Simulation summary

crystal	space group	system	functional	mean radial shift ⟨Δr⟩ of the defect's first neighbours (negative if inward) [Å]	greatest distance moved by any host atom [Å]
ordered Sn<sub>0.1875</sub>Si<sub>0.1875</sub>Ge<sub>0.625</sub>	#44	neutral Ge antisite on the Sn site (next to 2 Ge and 2 Si), 32-atom host supercell	DFT (PBE)	-0.113	0.118
Li<sub>2</sub>TaNbO<sub>6</sub>	#146	neutral vacancy on the Li sublattice (site 1 of 2), 40-atom host supercell	DFT (PBEsol)	0.084	0.143